DFT results

With GGA-PBEsol, we obtain for cubic cesium sodium ytterbium iodide (Cs2NaYbI6) (Fm-3m) (remark: 4f levels left out) a shear modulus (Hill average) of 7.20 GPa, a Young's modulus (Hill average) of 18.52 GPa, an elastic constant C11 of 29.94 GPa, an elastic constant C12 of 6.64 GPa and an elastic constant C44 of 5.16 GPa.